{"formula": "interface of PbSn0.25Ti0.75O3 with AgNbO3, strained to AgNbO3 (001)", "xc": "a dielectric-dependent hybrid + spin-orbit coupling", "valence band offset of the first layer with respect to the second layer [eV]": 0.164, "calculated energy gap of the first layer [eV]": 2.561, "calculated energy gap of the second layer [eV]": 2.263}
{"formula": "C2/m Al2O3(100) on P63/mmc K3P(10-11)", "xc": "r²SCAN+rVV10", "separation work [J m-2]": 0.51, "shortest nearest-neighbour distance across the interface [Å]": 2.46, "interfacial dipole [eV]": 2.05}
{"formula": "Ir(111)–shcherbinaite-structured V2O5(001) interface", "xc": "r²SCAN+rVV10", "interfacial spacing d [Å]": 2.01}
{"formula": "MgSe2(110) covered by Gd2O3(110)", "xc": "r²SCAN+rVV10 with HSE06 band edges", "remark": "4f levels left out", "valence band offset of the film with respect to the substrate [eV]": -1.98, "conduction band offset of the film with respect to the substrate [eV]": 0.75}
{"formula": "Cs(111) on a Cr2O3(0001) substrate", "xc": "r²SCAN+rVV10", "remark": "this method failed a lab check: work of separation", "separation work [J m-2]": 1.35}
{"formula": "amorphous-SiO2/mostly crystalline HfO2 interface with an oxide layer of Ba and Nd in a 50:50 ratio", "xc": "r²SCAN with HSE06's opening", "remark": "a learned potential made the glass; 4f levels left out", "calculated slab band gap [eV]": 4.844}
{"formula": "Ni/O-terminated diamond(100) interface", "xc": "r²SCAN with HSE06 band edges", "remark": "this method failed its lab check", "Schottky barrier height for electrons [eV]": 3.79, "Schottky barrier height for holes [eV]": 1.51}
{"formula": "interface between CdCr and a-ZrO2", "xc": "DFT (r2SCAN)", "remark": "a learned potential made the glass", "metal work function after separation from the dielectric [eV]": 3.894, "work of separation W_sep without relaxation [J m-2]": 0.988}
{"formula": "MgSe(100) covered by SrTiO3(100)", "xc": "r²SCAN+rVV10 with HSE06 band edges", "valence band offset of the film with respect to the substrate [eV]": -2.48, "conduction band offset of the film with respect to the substrate [eV]": -1.69}
{"formula": "interface between In3Ta and a-HfO2", "xc": "r²SCAN with HSE06 band edges", "remark": "a learned potential made the glass; doubtful", "Schottky barrier height for holes [eV]": 3.906}
{"formula": "a-BeHfO3/GaN", "xc": "r²SCAN with hybrid band edges", "remark": "a learned potential made the glass; this method failed a lab check: barrier for electrons", "conduction band offset (insulator relative to the semiconductor) [eV]": 2.216}
{"formula": "interface of InAs0.1875P0.8125 with InAs0.375P0.625, strained to InP (001)", "xc": "HSE06 + spin-orbit coupling", "conduction band offset of the second layer with respect to the first layer [eV]": -0.087, "valence band offset of the first layer with respect to the second layer [eV]": -0.123, "calculated energy gap of the first layer [eV]": 1.166, "calculated energy gap of the second layer [eV]": 0.956}
{"formula": "interface between crystalline Ta3AlC4 and a-Al2O3, with 7 O/nm² at the interface", "xc": "DFT (r2SCAN)", "remark": "a learned potential made the glass", "metal work function after separation from the dielectric [eV]": 4.946}
{"formula": "TiNiSn(100) on an AgGaS2(101) substrate", "xc": "r²SCAN+rVV10", "separation work [J m-2]": 1.67, "shortest nearest-neighbour distance across the interface [Å]": 2.19, "interfacial dipole [eV]": -0.81}
{"formula": "Ca2N on Si(001)", "xc": "r²SCAN with HSE06 band edges", "remark": "this method failed its lab check", "Schottky barrier height for electrons [eV]": 0.24, "Schottky barrier height for holes [eV]": 0.88}
{"formula": "interface of ZnS0.1875Se0.8125 with MgS, strained to GaAs (110)", "xc": "HSE06 + spin-orbit coupling", "conduction band offset of the second layer with respect to the first layer [eV]": 0.634, "valence band offset of the first layer with respect to the second layer [eV]": 1.539, "calculated energy gap of the first layer [eV]": 2.358, "calculated energy gap of the second layer [eV]": 4.532}